Simulation summary

Formula & Case & Method & Remark & Result \\
\hline
transition state in the aqueous cleavage of the Ti-O bond of Ti(OSiH3)2(OH)-OSiH3 (a cluster model of a silicate of Ti) by acid hydrolysis with H3O⁺ & 3 further explicit waters, etchant at 1 mol/L, hydrolysis; at this point: Ti-O breaks & B3LYP-D4/C-PCM & - & r(Ti–O_leaving) 2.998 Å; imaginary frequency (absolute value) 39 1/cm \\
bare C54-TiSi2(001) & N atom (in C4H10N; bonded to 2 C, and to Si and Ti of the surface) of reacted Ta(NtBu)(NEt2)3 (split into C12H29N3Ta (on Si and Ti) and C4H10N (on Si and Ti)), coverage 0.64 per nm² & r2SCAN ΔSCF on r2SCAN+rVV10 geometries & not checked against measurements; the thin slab distorts; the surface is metastable, as it has a lower form; other products may be lower & core-level N 1s binding-energy shift (relative to N bonded to 2 C and Ta in gaseous Ta(NtBu)(NEt2)3, after adding the adsorbate-free surface's work function) -0.44 eV \\
β-Si3N4(0001) with 6.0 Cl and 6.0 NH per nm² & etch step (*N)2SiCl2 + HCl(g) → (*N)SiCl3 + *NH (HCl breaking the Si-N back bond; once the site has reacted with 1 HCl; the site also has a dative bond to *NH2), 1.50 nm² cell & rev-vdW-DF2//r2SCAN+rVV10 & r2SCAN+rVV10 missed its lab check on barriers; a barrierless path may exist; a higher saddle may lie on the way; includes the relief of any strain from the step before; other bonds change too; the saddle covers only a later part of the step & E_act (measured from the beginning of the reaction pathway) 3.92 eV; transition state energy E_TS referenced to the free reactants 1.91 eV \\
W/Cu(110) (single adatom, 3% biaxial compression) & - & transition-state theory on r2SCAN+rVV10 & not checked against measurements; the adatom is metastable, as it's lower once it enters or rearranges the surface; the adatom is partly embedded, or the surface buckles under it & adatom hop rate per path along the second-easiest diffusion direction at 25 °C 2.4e-24 s⁻¹; adatom hop rate per path along the second-easiest diffusion direction at 100 °C 5.1e-17 s⁻¹; adatom hop rate per path along the second-easiest diffusion direction at 250 °C 1.1e-08 s⁻¹; adatom hop rate per path along the second-easiest diffusion direction at 400 °C 0.00048 s⁻¹ \\